DFT results

r²SCAN gives the Li-B pair (Liᵢ–B_{Ga}) in wurtzite gallium nitride (charge +1, Cs symmetry, local vibrational mode: the 7th highest of 9, in a phonon gap) an angle of the motion from the c axis (for the defect's B) of 88 degrees.